Simulation summary

Y7CoI12 in R-3, Lu substituting for Y (6-fold site), 14.3% Lu / WC / theoretical largest energy gap near the Fermi level 1.070 eV / theoretical highest occupied to lowest unoccupied eigenvalue gap 0.354 eV